Simulation summary

Within r²SCAN on HSE06 geometries, a substitutional nickel impurity at the germanium site in rutile germanium dioxide (charge -2, spin 1, about D2h symmetry, nucleus: O with 2 Ge at 1.81 Å and 1 Ni at 1.99 Å, 1.99 Å from the atom with the most spin, mean of 4 alike) (remark: in a test radical the isotropic part was over 25% off the all-electron value) is found to have an a_iso(¹⁷O) of -28.9 MHz and a ¹⁷O dipolar hyperfine coupling T (A∥ = a_iso + 2T) of -4.98 MHz.
an As dangling bond (backed by one As, one Ga and one In) with added Cl near the interface of Al2O3 on As-terminated In0.5Ga0.5As(001) (1.3 Å into the In0.5Ga0.5As from interface 2, the lower As-terminated (001) face of In0.5Ga0.5As against Al2O3) was studied in HISS (remark: one site in one model; the site was built around H, so may be tight; a lower structure may be missing; the passivant doesn't stay bonded at the defect; the defect moves or rebonds away from this site; not checked against measurements), where its binding energy of Cl relative to a free Cl atom (positive if bound), charge state -1 before and after binding equals 2.34 eV and its E_bind(Cl) (isolated-atom reference, exothermic positive, EF = E_CBM of In0.5Ga0.5As) equals 2.52 eV.